Within DFT-PBEsol, Sc₂SnZr [P4/mmm] is found to have a transverse speed of sound in a polycrystal of 2.621 km/s and an elastic Debye temperature of 312.8 K.

Mg3ZnCd2Se3Te3 [Cm] was studied in DFT-PBEsol, where its hole mass (harmonic mean over directions) equals 0.245 m_e, its shear modulus (Hill average) equals 15.36 GPa, its Young's modulus (Hill average) equals 41.33 GPa, its highest zone-centre vibration of the computed cell equals 260.6 cm⁻¹, its energy of mixing from MgCdSeTe and MgZnSeTe in the R3m structure equals -1.537 meV/atom and its Poisson's ratio (Hill average) equals 0.346.

Within MACE-MPA-0 (machine-learned potential), a Li-on-Pd substitution in CsCl-type MnPd (substitution level 1/16) is found to have a substitution energy of 1.04 eV.

AlGa₃N₆Sc₂ [C2/m] was studied in r2SCAN+SOC, where its formation energy equals -1.02 eV per atom.